DFT results

| crystal | symmetry | case | theory | remark | result |
|---|---|---|---|---|---|
| 1T-PtS2 | P-3m1 | Re substituting for Pt, 1 in 9 | r2SCAN-L | - | total spin moment per cell 3.001 μ_B; largest local magnetic moment (spin contribution) 2.111 μ_B |
| ordered Rb$_{0.5}$K$_{0.5}$TlCl$_2$ | P2/m, No. 10 | neutral Cl interstitial (Cl$_{i}$), supercell of 32 atoms | DFT-PBEsol | - | total spin moment per cell 1 μ_B; largest local magnetic moment (spin contribution) 0.164 μ_B |
| Ag2ZnGeSe4 | I-4 | Cl substituting for Se, 1 in 16 | DFT-PBEsol | - | total spin moment per cell 0.926 μ_B; largest local magnetic moment (spin contribution) 0.168 μ_B |
| MgVI$_4$ | R$\bar{3}$m, No. 166 | Sr substitutional on Mg (Sr$_{Mg}$), 1-in-4 replacement | EV93 | - | total spin moment per cell 11.99 μ_B; largest local magnetic moment (spin contribution) 2.677 μ_B |
| Ag2CoAlF7 | Imma, #74 | neutral fluorine vacancy (V_F) (next to 1 Al), 44 atoms per supercell | DFT-r2SCAN | - | total spin moment per cell 13 μ_B; largest local magnetic moment (spin contribution) 2.717 μ_B |
| CuBS2 | I-42d | Re substituting for Cu, 1 in 8 | DFT-PBEsol | doubtful: the moment doesn't fit the electron count, so bands are partly filled on this k-mesh | total spin moment per cell 0.667 μ_B; largest local magnetic moment (spin contribution) 0.288 μ_B |
| high-temperature hexagonal barium aluminate | - | Br substitutional on O (Br$_{O}$) (5-fold site), 4.17% Br-doped | DFT-PBEsol | - | total spin moment per cell 1 μ_B; largest local magnetic moment (spin contribution) 0.028 μ_B |
| ordered Ge$_{0.5}$Si$_{0.5}$O$_2$ | Cmmm, No. 65 | P substitutional on O (P$_{O}$) (next to 2 Ge and 1 Si), 1-in-32 replacement | r2SCAN+rVV10 | - | total spin moment per cell 1 μ_B; largest local magnetic moment (spin contribution) 0.430 μ_B |
| CoP$_2$O$_7$ | C2, No. 5 | S substitutional on O (S$_{O}$) (site 1 of 4), 1-in-21 replacement | r2SCAN+rVV10 | - | total spin moment per cell 13 μ_B; largest local magnetic moment (spin contribution) 3.242 μ_B |
| Ag$_3$SbF$_{12}$ | P$\bar{1}$, No. 2 | O substitutional on F (O$_{F}$) (site 2 of 6), 1-in-24 replacement | DFT-r2SCAN | - | total spin moment per cell 1 μ_B; largest local magnetic moment (spin contribution) 1.010 μ_B |
| Pt$_3$Se$_4$Te$_2$ | - | vanadium substitutional on Pt (next to 3 Se and 3 Te) in a sheet, 1-in-9 replacement | DFT (LDA) | - | total spin moment per cell 1 μ_B; largest local magnetic moment (spin contribution) 1.313 μ_B |
| strontium hafnate (SrHfO$_3$) | R$\bar{3}$c, No. 167 | vanadium substitutional on Hf, 1-in-6 replacement | DFT-PBEsol | - | total spin moment per cell 1 μ_B; largest local magnetic moment (spin contribution) 0.804 μ_B |
| Ta2NbVO10 | Amm2 | neutral O vacancy (site 1 of 6), 28-atom cell | DFT-r2SCAN | - | total spin moment per cell 2 μ_B; largest local magnetic moment (spin contribution) 0.739 μ_B |
| ordered AgCl$_{0.75}$Br$_{0.25}$ | I$\bar{4}$2m, No. 121 | Te substitutional on Cl (Te$_{Cl}$) (site 2 of 2), 1-in-12 replacement | BLYP+D3(BJ) | doubtful | total spin moment per cell 0.333 μ_B; largest local magnetic moment (spin contribution) 0.128 μ_B |
| Ge6SSe4Te | P3m1 | neutral Se-on-Ge antisite (site 6 of 6), 48-atom cell | DFT (LDA) | doubtful | total spin moment per cell 0.184 μ_B; largest local magnetic moment (spin contribution) 0.124 μ_B |
| Tl2ZrF6 | P-3m1 | Cd substituting for Tl, 1 in 6 | LAK | - | total spin moment per cell 1 μ_B; largest local magnetic moment (spin contribution) 0.378 μ_B |
| copper(II) tantalate (CuTa$_2$O$_6$) | Imm2, No. 44 | Co substitutional on Cu (Co$_{Cu}$), 1-in-4 replacement | DFT-r2SCAN | - | total spin moment per cell 6 μ_B; largest local magnetic moment (spin contribution) 2.618 μ_B |
| yttrium scandate (YScO$_3$) | Imma, No. 74 | Ba substitutional on Y (Ba$_{Y}$), 25% Ba-doped | LMBJ | - | total spin moment per cell 1 μ_B; largest local magnetic moment (spin contribution) 0.744 μ_B |
| La2Cu2O5 | Pbam | Co substituting for Cu, 1 in 8 | DFT-HSE06 | - | total spin moment per cell 2 μ_B; largest local magnetic moment (spin contribution) 2.489 μ_B |
| Ba$_2$Zn$_2$O$_2$SeTe | P3m1, No. 156 | I substitutional on Se (I$_{Se}$), 1-in-4 replacement | HLE16 | doubtful | total spin moment per cell 1.014 μ_B |
| Na$_2$LiIrCl$_6$ | R3, No. 146 | neutral H interstitial (H$_{i}$), supercell of 40 atoms | DFT (LDA) | - | total spin moment per cell 1 μ_B; largest local magnetic moment (spin contribution) 0.455 μ_B |
| orthorhombic GeS | Pnma | Nb substituting for Ge, 1 in 16 | r2SCAN+rVV10 | - | total spin moment per cell 3 μ_B; largest local magnetic moment (spin contribution) 1.693 μ_B |
| K$_3$Ta$_2$NbO$_9$ | Cmmm, No. 65 | neutral Ta vacancy (V$_{Ta}$), supercell of 30 atoms | WC | - | total spin moment per cell 5 μ_B; largest local magnetic moment (spin contribution) 0.979 μ_B |
| Ba2MgGe2O7 | P-421m | In substituting for Ge, 1 in 4 | r2SCAN+rVV10 | - | total spin moment per cell 1 μ_B; largest local magnetic moment (spin contribution) 0.324 μ_B |